Computed values

rev-vdW-DF2 predicts that the dissociation step *AlH(CH3)Cl → *AlHCl + *CH3 on the (111) facet of Al3Sc terminated by both Al and Sc (remark: this method puts whole depositions too far uphill) has a ΔE of reaction with adsorbates at infinite separation of 0.09 eV. RPBE//rev-vdW-DF2 gives the reaction Al(Cp)* → Al* + (Cp)* on Al-terminated Al3Ti(110) (remark: this method puts whole depositions too far uphill) a ΔE of reaction with adsorbates at infinite separation of 0.54 eV.